r2SCAN+rVV10 predicts that LiHgPaCl6 (P-31c) has a mean net atomic charge of Li from Bader analysis of 0.91 e, a mean net atomic charge of Hg from Bader analysis of 0.06 e, a mean net atomic charge of Pa from Bader analysis of 2.66 e and a mean net atomic charge of Cl from Bader analysis of -0.61 e. r²SCAN predicts that Ni3Ti3Ge2Si (P-62m) has a theoretical bandgap energy of 0.00 eV.